Simulation summary

| Formula | Symmetry | System | Functional | Remark | Mean electron effective mass [electron masses] | lab value |
|---|---|---|---|---|---|---|
| BrITeZr | No. 160 | - | rVV10 | - | 0.99 | - |
| C<sub>3</sub>Ge<sub>2</sub>InNSi | No. 6 | on the lattice of GaSiGe2C3N | PBEsol | - | 0.37 | - |
| BiCsS<sub>2</sub> | No. 160 | on the lattice of RbBiS2 | WC | - | 0.22 | - |
| F<sub>6</sub>GaSb | No. 148 | - | LDA | doubtful | 0.85 | - |
| Cs2SnCl2At2 | I4/mmm | at 2 GPa | HSE12 | - | 0.25 | - |
| BLiSe<sub>2</sub> | No. 122 | -1.5% uniaxial strain along [001] | HSE06 | - | 0.39 | - |
| ordered WS<sub>0.75</sub>Se<sub>1.25</sub> | No. 6 | +0.8% biaxial strain in the (001) plane | r2SCAN+D3(BJ) | - | 0.46 | - |
| corundum-type In<sub>2</sub>O<sub>3</sub> | - | +4.5% shear strain between [1-100] and [11-20] | BLYP | - | 0.10 | unstrained In2O3 (Ia-3): electron mass 0.3 m_e (crystalline) |
| CH4 | I-43m | at 0.5 GPa | non-SCC DFTB+LJ (tight binding) | doubtful | 3.48 | - |
| Cd<sub>3</sub>S<sub>2</sub>Se<sub>4</sub>Zn<sub>3</sub> | No. 156 | - | TASK | - | 0.18 | - |
| Cl<sub>6</sub>GeMn<sub>2</sub> | No. 12 | - | rVV10 | doubtful | 1.99 | - |
| BiGaO<sub>6</sub>Se | No. 149 | on the lattice of BiGaTeO6 | LDA | - | 0.79 | - |
| C<sub>8</sub>H<sub>8</sub>OS<sub>2</sub> | No. 2 | - | HISS | doubtful: the cell may not be fully relaxed | 3.70 | - |
| Al<sub>4</sub>C<sub>2</sub>SSe | No. 82 | - | PBEsol | - | 0.31 | - |
| BaGe<sub>2</sub>O<sub>6</sub>Zn | No. 148 | - | HSE06 | - | 0.40 | - |
| CdGeIn<sub>2</sub>P<sub>4</sub> | No. 121 | - | r2SCAN | - | 0.09 | - |